## threefold-coordinated Ge site (two Ge neighbors, one O neighbor) with F added to its dangling bond near the SiO2/Ge(001) boundary, 0.6 Å into the Ge from interface 1
r2SCAN results
remark: one site in one model; the site was built around H, so may be tight; a lower structure may be missing; not checked against measurements
F binding energy for a Fermi level at the top of the Ge valence band, measured from interstitial F lying 7.1 Å into the Ge (positive means bound): 2.14 eV
energy gained on trapping F from an interstitial site 7.1 Å deep in the Ge with E_F at Ge midgap: 1.88 eV
binding energy E_B in the n-type limit (E_F at the Ge CBM, reference: F interstitial 7.1 Å into the Ge, positive means bound): 1.61 eV

## Ge_db + F (site back-bonded to three Ge) near the interface of a HfO2 film on a Ge(001) substrate, 0.4 Å into the Ge from interface 1, the upper (001) face of Ge against HfO2
r2SCAN results
remark: one site in one model; the site was built around H, so may be tight; a lower structure may be missing; not checked against measurements
F binding energy for a Fermi level at the top of the Ge valence band, measured from interstitial F lying 7.1 Å into the Ge (positive means bound): 2.29 eV
energy gained on trapping F from an interstitial site 7.1 Å deep in the Ge with E_F at Ge midgap: 2.02 eV
binding energy E_B in the n-type limit (E_F at the Ge CBM, reference: F interstitial 7.1 Å into the Ge, positive means bound): 1.76 eV